DFT results

PBE gives the neutral O vacancy (V_{O}) (next to 2 Ta) in TaNbO₅ [Pm] (biaxially strained by +1% in the (001) plane (ordered-cell indices), supercell of 28 atoms, chemical potentials of the pure elements) (remark: doubtful: it includes the strain energy of another functional's geometry) a ΔE_f of 5.02 eV. PBEsol predicts that Ca₂SbBr [P6̄m2] has an a of 5.290 angstrom, a lattice constant c of 6.044 angstrom, a mass per unit volume of 3.195 g/cc, an average distance from each atom to its closest neighbor of 3.022 angstrom and a minimum nearest-neighbour distance of 3.022 angstrom. HSE06@PBE gives the neutral Sn vacancy (V_{Sn}) in vacancy-ordered double perovskite cesium hexachlorostannate (36-atom host supercell) a theoretical E_LUMO − E_HOMO of 2.073 eV. LDA gives the (010) facet of cadmium stannate [Pbam] (thickness t = 10.0 Å) a theoretical minimum direct band gap of 0.618 eV. HSE06 gives SnSiO₄ [C2] a theoretical VBM–CBM gap of 4.45 eV. PBEsol predicts that the (112̄0) facet of wurtzite cadmium telluride (thickness t = 6.9 Å) has an E_vac − E_VBM of 5.47 eV. In the lab, CdTe (phase not stated) shows an ionisation energy of 5.78 eV (p-type, quoted as hole affinity). HSE06@PBE gives La₃YO₆ [P3m1] a theoretical max. energy gap near E_F of 5.722 eV and a theoretical E_LUMO − E_HOMO of 5.722 eV. PBE+D3(BJ) gives WMoS₄ [P6̄m2] (ε_biaxial = -3%, strain plane (0001)) an a of 3.056 angstrom and a lattice constant c of 12.23 angstrom. PBE predicts that the (100) facet of In₃AsSb₂ [Imm2] (thickness t = 4.6 Å) has a conduction band minimum below the vacuum level of 3.74 eV. PBE gives substitutional Nb on the Ti site (Nb_{Ti}) (site 2 of 3) in ZrTi₃Si₄ [Pm] (substituted fraction x = 1/12) an a of 5.106 angstrom, a unit cell dimension b of 3.689 angstrom, a lattice constant c of 6.677 angstrom, an average of the 7 shortest interatomic distances from the doping site of 2.658 angstrom and a relative variation of the volume per atom of 0.196 %. PBEsol gives substitutional Al on the Zn site (Al_{Zn}) in Mg₃Zn₂O₅ [R3̄m] (substituted fraction x = 1/14) (remark: doubtful) a substitutional energy of -1.92 eV. PBEsol predicts that the (010) facet of VTiSi₂ [Cmmm] (thickness t = 6.3 Å) has an E_vac − E_F of 3.92 eV. revPBE+D3(BJ) predicts that a sheet of 6H-cadmium iodide [P3̄m1] (1 monolayer) has a conduction band minimum below the vacuum level of 3.52 eV. optB86b-vdW predicts that the neutral Pb vacancy (V_{Pb}) in antiperovskite Sr₃PbO (40-atom simulation cell, with respect to the elemental phases) (remark: doubtful: it includes the strain energy of another functional's geometry) has a ΔE_f of 3.67 eV. PBEsol predicts that Pd₂GeSi [Pmn2₁] has an a of 3.435 angstrom, a unit cell dimension b of 5.730 angstrom, a lattice constant c of 6.170 angstrom, a mass per unit volume of 8.576 g/cc, an average distance from each atom to its closest neighbor of 2.465 angstrom and a minimum nearest-neighbour distance of 2.425 angstrom. PBE+D3(BJ) predicts that a sheet of palladium thiophosphate [P3̄m1] (thickness of 3 layers) has a conduction band minimum below the vacuum level of 4.70 eV.